First-principles data

Calculations on La3AuGeS7 [P63] with r²SCAN yield a d_NN(Ge–S) of 2.19 Å, a d_NN(Au–S) of 2.43 Å and a d_NN(La–S) of 2.93 Å.
With r²SCAN, we obtain for Cs₂SiH₅F [I4mm] a d_NN(Si–H) of 1.58 Å, a d_NN(Si–F) of 1.78 Å and a d_NN(Cs–H) of 3.06 Å.
With r2SCAN+rVV10, we obtain for SiP [R3m] a d_NN(Si–P) of 2.26 Å.
Calculations on the palladium niobium selenide PdNb₄Se₈ [P6₃/mmc] with r²SCAN yield a d_NN(Nb–Se) of 2.58 Å and a d_NN(Pd–Se) of 2.61 Å.
Calculations on the magnesium zirconium titanium nitride Mg₃ZrTi₂N₆ [C2/m] with r²SCAN yield a d_NN(Ti–N) of 2.10 Å, a d_NN(Mg–N) of 2.17 Å and a d_NN(Zr–N) of 2.18 Å.
With r2SCAN+rVV10, we obtain for C13H9ClFNO [Cc] a d_NN(H–N) of 1.02 Å, a d_NN(C–H) of 1.08 Å, a d_NN(C–O) of 1.23 Å, a d_NN(C–F) of 1.35 Å, a nearest-neighbour C–C distance of 1.38 Å and a d_NN(C–Cl) of 1.73 Å.
With r2SCAN+U, we obtain for the silver copper nickel fluoride AgCuNi₂F₈ [Cmmm] a d_NN(Cu–F) of 1.95 Å, a d_NN(Ni–F) of 1.98 Å and a d_NN(Ag–F) of 2.13 Å.
With r²SCAN, we obtain for Ag2CuAlO4 [P2/m] a d_NN(Al–O) of 1.90 Å, a d_NN(Cu–O) of 1.98 Å and a d_NN(Ag–O) of 2.08 Å.
With r²SCAN, we obtain for Ta4V2Si3C3 [C2/c] a d_NN(V–C) of 2.07 Å, a d_NN(Ta–C) of 2.17 Å and a d_NN(V–Si) of 2.54 Å.
With r2SCAN+rVV10, we obtain for the potassium bismuth tin bromide KBiSnBr₆ [P4₂nm] a d_NN(Bi–Br) of 2.86 Å, a d_NN(Sn–Br) of 2.92 Å and a d_NN(K–Br) of 3.16 Å.
With r2SCAN+rVV10, we obtain for the rubidium thallium silver bromide Rb₃Tl₂AgBr₆ [C2/m] a d_NN(Ag–Br) of 2.97 Å, a d_NN(Tl–Br) of 3.27 Å and a d_NN(Rb–Br) of 3.32 Å.
With r²SCAN, we obtain for intermetallic Sc₂Pt₂Zn₃ [C2/m] a d_NN(Pt–Zn) of 2.57 Å and a d_NN(Sc–Pt) of 2.78 Å.